DFT results

When Cu substituting for Li in LiZn3 (space group P63/mmc) (1 in 6) is calculated with PET-MAD-S 1.6 (machine-learned potential), the substitutional energy is 0.4 eV.